compound & case & theory & remark & reaction energy for filling the oxygen vacancy with ½F₂ (charge state 0 → +1, Fermi level at the CBM, negative if favorable) [eV] & reaction energy for filling the oxygen vacancy with ½F₂ (charge state +2 → +1, Fermi level at the CBM, negative if favorable) [eV] \\
\hline
F on O's site in amorphous InGaZnO4 of low density (4.75 g/cm³) & at an O site originally bonded to Ga at 1.86 Å, Ga at 1.89 Å, In at 2.23 Å & HSE06 (relaxed in HSE06) & a learned potential made the glass; not checked against measurements; one site in one model & -4.43 & -4.98 \\